With DFT-HSE06, we obtain for P_Hf in ferroelectric orthorhombic hafnium(IV) oxide (remark: the host's gap may be too narrow; this method missed its lab check) a transition level (1+/1-) above Ev of 3.34 eV and a transition level (1+/1-) below Ec of 2.74 eV.

With dielectric-dependent range-separated hybrid r²SCAN, we obtain for a single-atom Cl adsorbate on free-standing penta-PdS2 monolayer (remark: such values missed their lab check) a donor level (1+/0) above Ev of 0.53 eV, a donor level (1+/0) below Ec of 2.23 eV, an ε(+1/0) vs. vacuum of -6.00 eV, an acceptor level (0/1-) above Ev of 2.04 eV, an acceptor level (0/1-) below Ec of 0.72 eV and an ε(0/-1) vs. vacuum of -4.49 eV.

With DFT-r2SCAN, we obtain for interstitial oxygen in amorphous indium gallium oxide (In:Ga = 1:2) (at a site where it rests at charge 0 as a peroxide ion, with O bonded to Ga at 1.83 Å, In at 2.26 Å, and O bonded to In at 2.14 Å, In at 2.45 Å) (remark: a learned potential made the glass; not checked against measurements, and a related check on crystals missed; one site in one model; includes a lasting rearrangement of the glass) a transition level (0/2-) above Ev of 0.67 eV.

Calculations on Ga_Zr in ordered Hf0.5Zr0.5O2 (#65) with DD-RSH-CAM (remark: this method missed its lab check) yield a transition level (3+/1-) above Ev of 1.72 eV and a transition level (3+/1-) below Ec of 4.74 eV.

With rev-vdW-DF2, we obtain for an adatom of Sb on free-standing monolayer antimonene (buckled honeycomb) (remark: such values missed their lab check) a donor level (1+/0) above Ev of -0.27 eV, a donor level (1+/0) below Ec of 1.49 eV, an ε(+1/0) vs. vacuum of -5.23 eV, an acceptor level (0/1-) above Ev of 0.93 eV, an acceptor level (0/1-) below Ec of 0.29 eV and an ε(0/-1) vs. vacuum of -4.02 eV.

With HSE06 on r²SCAN geometries, we obtain for an additional La atom dissolved in a-SiC:H (42% H) (mean over cells' lowest sites) (remark: not checked against measurements; the glass is a bond-switching model) a transition level (3+/1+) above Ev of 0.56 eV.

With r²SCAN with HSE06 band edges + a polaron self-interaction correction, we obtain for Zn_Al in ordered Ga0.125Al0.875N (#8) (an ordered alloy, on the 2a site with 4 N neighbours at a mean 1.90 Å) (remark: may be too deep; the host's gap may be too narrow; this method missed its lab check) an acceptor level (0/1-) above Ev of 1.20 eV and an acceptor level (0/1-) below Ec of 4.03 eV.

Calculations on H_i in diamond (carbon) (net spin 0 μB at charge +1 and 1 μB at charge 0) with DFT-r2SCAN (remark: this method missed its lab check) yield a donor level (1+/0) above Ev of 0.97 eV and a donor level (1+/0) below Ec of 3.39 eV.

Calculations on H_O in wurtzite beryllium monoxide (#186) with DD-RSH-CAM (remark: the carriers may be the host's own; the host's gap may be too wide; this method missed its lab check) yield a transition level (1+/1-) above Ev of 8.64 eV and a transition level (1+/1-) below Ec of 3.04 eV.

Calculations on Sb_Sn point defect in suspended monolayer 1T-SnS2 with rev-vdW-DF2 (remark: such values missed their lab check) yield a donor level (1+/0) above Ev of 0.68 eV, a donor level (1+/0) below Ec of 0.80 eV, an ε(+1/0) vs. vacuum of -6.27 eV, an acceptor level (0/1-) above Ev of 1.29 eV, an acceptor level (0/1-) below Ec of 0.20 eV and an ε(0/-1) vs. vacuum of -5.66 eV.

With r²SCAN+rVV10 with HSE06 band edges, we obtain for As_N in h-boron nitride (#194) (remark: may be too deep; the host's gap may be too narrow) an acceptor level (0/1-) above Ev of 4.94 eV and an acceptor level (0/1-) below Ec of 0.57 eV.

Calculations on Ge on Sn's site in rutile SnO2 (P42/mnm) with r²SCAN with HSE06 band edges + a polaron self-interaction correction (remark: the host's gap may be too narrow) yield a donor level (1+/0) above Ev of 0.35 eV and a donor level (1+/0) below Ec of 2.50 eV.

With DFT-r2SCAN, we obtain for vanadium (V, which isn't a vacancy) on Si's site in beta-Si3N4 (P63/m) (net spin 2 μB at charge -1 and 3 μB at charge -2) (remark: this method missed its lab check) a double acceptor level (1-/2-) above Ev of 4.53 eV and a double acceptor level (1-/2-) below Ec of 0.45 eV.

With rev-vdW-DF2, we obtain for vanadium on W's site beside O on Se's site in free-standing monolayer 2H-WSe2 (remark: such values missed their lab check) an acceptor level (0/1-) above Ev of 0.47 eV, an acceptor level (0/1-) below Ec of 1.13 eV and an ε(0/-1) vs. vacuum of -4.84 eV.

With DD-r²SCAN, we obtain for Ga_i in indium gallium zinc oxide (#10) (with its cations ordered, net spin 1 μB at charge +2 and 0 μB at charge +1, in a metastable form at charge +1) (remark: one charge is never the lowest (negative U); the same atoms are lower as another defect) a double donor level (2+/1+) above Ev of 3.37 eV and a double donor level (2+/1+) below Ec of 0.72 eV.

With DD-r²SCAN, we obtain for W on Zr's site in monoclinic ZrO2 (P21/c) (in its lowest form at each charge) (remark: not checked against measurements) a donor level (1+/0) above Ev of 3.81 eV, a dε(+1/0)/dP, referenced to the VBM of 15 meV/GPa and a d[EC − ε(+1/0)]/dP of -13 meV/GPa.

Calculations on Co_Mg in magnesium monoxide (in its lowest form at each charge) with HSEsol (remark: not checked against measurements) yield an acceptor level (0/1-) above Ev of 5.08 eV, a dε(0/-1)/dP, referenced to the VBM of 16 meV/GPa and a d[EC − ε(0/-1)]/dP of 47 meV/GPa.

Calculations on La_Y in YAl3N4 (#8) (an ordered alloy) with r²SCAN with HSE06 band edges + a polaron self-interaction correction (remark: less sure for a partly filled d or f shell; the host's gap may be too narrow) yield a donor level (1+/0) above Ev of 0.63 eV and a donor level (1+/0) below Ec of 3.08 eV.

Calculations on Sc_Si in quartz (silicon(IV) oxide) (#154) (net spin 2 μB at charge +1 and 1 μB at charge 0, in a metastable form at charge +1) with DFT-HSE06 (remark: the same atoms are lower as another defect) yield a donor level (1+/0) above Ev of 0.39 eV and a donor level (1+/0) below Ec of 7.44 eV.

Calculations on S on O's site in α-Al2O3 (R-3c) (net spin 0 μB at charge +4 and 1 μB at charge +3) with DD-r²SCAN (remark: it has rearranged away from the named sites; one charge is never the lowest (negative U); an unsure charge correction) yield a transition level (4+/3+) above Ev of 4.69 eV and a transition level (4+/3+) below Ec of 5.46 eV.

With r²SCAN+rVV10, we obtain for C on As's site in free-standing monolayer arsenene (buckled honeycomb) (remark: such values missed their lab check) a donor level (1+/0) above Ev of -0.05 eV, a donor level (1+/0) below Ec of 1.97 eV, an ε(+1/0) vs. vacuum of -5.72 eV, an acceptor level (0/1-) above Ev of 1.73 eV, an acceptor level (0/1-) below Ec of 0.19 eV and an ε(0/-1) vs. vacuum of -3.93 eV.

Calculations on N on O's site in tetragonal BaTiO3 (P4mm) (on the 2c site with 2 Ti neighbours at a mean 1.99 Å) with G0W0@r²SCAN + r²SCAN relaxation energies (remark: the perfect host is probably unstable at 0 K; an unsure finite-size correction; the host's gap is unsure; not converged with the cell's size; not checked against measurements) yield a transition level (5+/4+) above Ev of 0.22 eV.

Calculations on Co on Mo's site beside a vacancy of S in free-standing monolayer 2H-MoS2 with r²SCAN+rVV10 (remark: such values missed their lab check) yield a donor level (1+/0) above Ev of 0.25 eV, a donor level (1+/0) below Ec of 1.51 eV, an ε(+1/0) vs. vacuum of -5.91 eV, an acceptor level (0/1-) above Ev of 1.27 eV, an acceptor level (0/1-) below Ec of 0.50 eV and an ε(0/-1) vs. vacuum of -4.89 eV.

With r²SCAN+rVV10 with HSE06 band edges, we obtain for O_Se in cristobalite-like germanium(IV) selenide (#122) (remark: the carriers may be the host's own) a transition level (0/2-) above Ev of 2.07 eV and a transition level (0/2-) below Ec of 0.30 eV.